DFT results

[r²SCAN] Fe13Ge3 (Pm-3m, No. 221), (110) surface: surface energy = 1.9 J/m^2